First-principles data

Compound	Space group	Case	Theory	Remark	Result
YScGa6Al4N12	C2	-	HSE06	-	median of the optical transition energies 8.401 eV
CrAl	Imma	neutral Cr vacancy, 36-atom cell, Al-rich	PET-OMat-S (machine-learned potential)	-	defect formation enthalpy ΔHf 1.01 eV
monoclinic CaBiO3	#14	-	HSE06	-	formation enthalpy -1.79 eV per atom
tetragonal SrCoRuGe2	#119	-	TM	doubtful: it includes the strain energy of another functional's geometry	formation enthalpy -0.46 eV per atom
Ti5Si3	P63/mcm	Cd substituting for Ti (15-fold site), 1 in 20	PBEsol	-	substitution energy E_sub 1.84 eV
Ca2PbBr6	-	sheet	HSEsol	-	ionization energy 7.74 eV
cubic ScFe4Ga	#216	Mn atom occupying a Fe lattice site (Mn(Fe)), 1 of 16 replaced	HSE06	-	near-Fermi-level density of states (DOS, window half-width ≈ 0.4 eV) 0.407 states/eV per atom; degree of spin polarisation around EF -15.95 %; cell spin magnetic moment 42.64 μB; largest on-site spin moment 3.731 μB
CaNi4AsP2	P4/mmm	Se substituting for P, 1 in 8	r2SCAN	-	cell length a 3.912 Å; cell parameter along the c axis 7.368 Å; ⟨d⟩ from the doped site to its 5 NNs 2.534 Å; relative change in mean atomic volume 2.269 %
Pd3Cu7	P-1	Ag substituting for Pd (next to 12 Cu), 1 in 9	r2SCAN	-	cell length a 3.744 Å; b-axis length 5.199 Å; cell parameter along the c axis 6.935 Å; ⟨d⟩ from the doped site to its 12 NNs 2.631 Å; relative change in mean atomic volume 0.520 %
tetragonal TaSn2(101) surface	#140	film thickness 10.8 Å	r2SCAN+SOC	-	E_vac − EF 4.36 eV
tetragonal Ca3CuN2O(110) surface	#123	film thickness 4.9 Å	MACE-MPA-0 (machine-learned potential)	-	surface energy 0.62 J/m^2
hexagonal Ti4InGeC2	#187	neutral Ti monovacancy (V(Ti)) (site 1 of 2), 32-atom supercell, referenced to the pure elements	r2SCAN+rVV10	-	defect formation enthalpy ΔHf 4.87 eV
Ru2Ir3Zn	P4/mmm	-	HSEsol	-	calculated band gap 0.00 eV
orthorhombic IrRh2Co4	#44	-	PBEsol	-	V/N 12.0 Å³/atom
double perovskite LiLa2NbO6(010) surface	-	film thickness 8.6 Å	HISS	-	calculated band gap 5.40 eV
BeTlSbCl6	P3	sheet, 1 layer	r2SCAN	doubtful	ionization energy 5.03 eV